| Crystal | Symmetry | System | Functional | Remark | Result |
|---|---|---|---|---|---|
| CH<sub>3</sub>NH* dissociation into CH<sub>3</sub>* and NH* on Ru(0001) | - | - | harmonic transition-state theory on RPBE//rev-vdW-DF2 | - | log10 of the forward rate constant in s⁻¹ (200 °C) -0.7; log10 of the forward rate constant in s⁻¹ (300 °C) 1.7; log10 of the forward rate constant in s⁻¹ (400 °C) 3.5; log10 of the backward rate constant in s⁻¹ (300 °C, per site at unit coverages) -5.2 |
| Yb_Al at the 180° (21-30) domain wall in wurtzite AlN | - | IDB* inversion domain boundary, kinks every 2½ unit cells, wall step by motion of these kinks, defect charge 0, 1 defect per 82 Å² of wall | r²SCAN+rVV10 | not checked against measurements | barrier for the wall to step through the defect (easier direction) 0.812 eV; barrier for the wall to step through the defect (harder direction) 0.839 eV; highest overall climb for the wall to pass the defect (easier direction) 1.151 eV; highest overall climb for the wall to pass the defect (harder direction) 1.165 eV; barrier for the same area of wall without the defect 1.025 eV |
| gaseous Ru(cod) | - | name: (1,5-cyclooctadiene)ruthenium | r²SCAN-D4//ωB97X-D3(BJ) | not checked against measurements; more diffuse functions might bind the anion more | adiabatic electron affinity 0.18 eV; anion vertical detachment energy 0.18 eV |
| hydroxylated monoclinic HfO2(-111), with 2.3 terminal OH and 2.3 bridging OH per nm² | - | C atom (bonded to 3 H and C) of intact adsorbed SiMe3(OEt), coverage 0.76 per nm² | r²SCAN+rVV10 | - | bond length C-H 1.09 Å; bond length C-C 1.51 Å; height above the adsorbate-free surface's top heavy atom 2.0 Å |
| the gas-phase dissociative ionization e⁻ + MoCp(OH)2 → MoCp(OH) + OH⁺ + 2 e⁻ | - | - | B2GP-PLYP-D3(BJ)//ωB97X-D3(BJ) | not checked against measurements; a ground state's spin is unsure | thermochemical threshold energy at 0 K 16.56 eV |
| a 2-atom Rh cluster on bare RuO2(110) | - | lowest heaped or upright form | GGA-PBEsol | the slab's magnetism may be an artefact | shortest Rh-Rh distance within the cluster 2.19 Å; shortest distance to a surface O atom 1.95 Å; net Bader charge on the cluster 0.60 e; net Hirshfeld spin moment on the cluster 2.1 μB; adhesion energy against the free cluster frozen in this shape (positive if bound) 2.83 eV |
| amorphous InGaZnO4 of low density (5.53 g/cm³) | - | O atom (bonded to 3 Ga; 2.73 Å from the defect) at an O vacancy holding two H (charge +2; as one H on metal and a hydroxyl; the missing O was bonded to 1 In and 2 Ga; nearest metals Ga at 1.7 Å, In at 2.2 Å, Ga at 2.5 Å, Zn at 3.0 Å and Ga at 3.5 Å) | LAK on r²SCAN geometries | such values missed their lab check; a learned potential made the glass | quadrupole coupling C_Q of ¹⁷O 4.49 MHz |
| bare (111) face of copper | - | reaction Ru(dmbd)(CO)3 → Ru(dmbd)(CO)2* + CO* (Ru(dmbd)(CO)3 = tricarbonyl(2,3-dimethylbutadiene)ruthenium) at a full inhibitor layer of 3-hexyne (bound by hexyne → C6H9* + ½ H2; 2.7 per nm²), less one molecule per cell,, simulation cell cross-section 1.48 nm² | rev-vdW-DF2//r²SCAN+rVV10 | not checked against measurements; the inhibitors move aside, over an unknown barrier; the top may be a constrained point on the way into the layer | transition-state energy (relative to the separated reactants) 0.52 eV |
| Ir | No. 225 | vacancy-mediated jump of one Mg solute atom into an adjacent vacant Ir site, 2.72 Å hop along (0, 0.5, 0.5) in fractional coordinates | RPBE + a wind-force scattering model | the same calculation in r2SCAN missed its lab check; its sign is often wrong in transition metals | electron-wind coefficient K, the wind's effective charge times the resistivity (negative if pushed along the electron flow) (current along the jump) 29 μΩ cm |
| Ge-I | - | Ca<sub>Ge</sub> | DD-RSH-CAM | a further charge may be stable; this method missed its lab check | highest stable charge 0.00 e; lowest stable charge -2 e |
| amorphous In-Ga-O with In:Ga = 3:1 | - | O atom (bonded to 3 In; to 4 In without the defect; 3.30 Å from the defect) at an O vacancy (charge 0; the missing O was bonded to 2 In and 1 Ga; nearest metals Ga at 1.6 Å, In at 2.2 Å, In at 2.6 Å, Ga at 3.0 Å and In at 3.6 Å) | LAK on r²SCAN geometries | such values missed their lab check; a learned potential made the glass | quadrupole coupling C_Q of ¹⁷O 3.03 MHz |
| Sc-doped wurtzite GaN with Sc on 33.3% of cation sites | - | (0001)-oriented film at -1% biaxial strain, single Ga<sub>32</sub>Sc<sub>16</sub>N<sub>48</sub> special quasirandom structure, lowest unconstrained polarization-switching path found for 48 formula units | r²SCAN+rVV10 | - | volume per cation site (at the transition state) 24.67 Å³; c/a ratio (at the transition state) 1.635; calculated band gap (at the transition state) 2.63 eV |
| wurtzite AlN | No. 186 | In<sub>Al</sub>, optimal growth conditions for doping, In at 0 eV and Al at -2.23 eV on a chemical-potential scale where the pure elements are 0 | r²SCAN with HSE06 band edges | not checked against measurements | formation energy with Fermi level at valence band top (charge 0) 1.48 eV; formation energy with Fermi level at valence band top (charge -1) 7.45 eV; formation energy with Fermi level at valence band top (charge -2) 12.86 eV; formation energy with Fermi level in mid gap 1.48 eV |
| SiH3(NMe2) adsorbed on bare rutile TiO2(110) | - | coverage 0.87 × 10¹⁴ cm⁻², molecular state | r²SCAN+rVV10 | at best metastable, as a reacted form is lower in r2SCAN+rVV10 | deformation energy of the surface 0.39 eV; deformation energy of the adsorbate 0.27 eV; interaction energy of the deformed adsorbate and surface -1.87 eV; nonlocal dispersion term of the adsorption energy -0.49 eV |
| Hf(OMe)4 adsorbed on bare Cu2O(111) | - | coverage 0.81 × 10¹⁴ cm⁻², molecular state | r²SCAN+rVV10 | - | deformation energy of the surface 1.12 eV; deformation energy of the adsorbate 1.78 eV; interaction energy of the deformed adsorbate and surface -6.33 eV; nonlocal dispersion term of the adsorption energy -0.72 eV |
| β-Si<sub>3</sub>N<sub>4</sub> | - | (B<sub>Si</sub> + Va<sub>N</sub>) complex, charge state +1, total spin 1/2, N site with CN = 3 (avg. N–Si 1.73 Å), point group ≈ Cs | HSE | this charge is never the stable one | net spin on all the B atoms 0.02 electrons; net spin on all the N atoms 0.34 electrons; net spin on all the Si atoms 0.65 electrons |